First-principles data

In experiments on Ni2Si (Pnma), the band gap is 0 eV (metallic, no gap). We ran r2SCAN on θ-dinickel silicide (P6_3/mmc) and found that its calculated band gap is 0.00 eV.